Calculated properties

DFT-HSE06 run on FeIr4Al3 (P4/mmm) finished: lowest q = 0 optical phonon frequency ν_opt (minus sign if imaginary) = 118.6 1/cm
DFT-PBEsol run on NiAu4Cu3 (Pmmm) finished: lowest q = 0 optical phonon frequency ν_opt (minus sign if imaginary) = 63.82 1/cm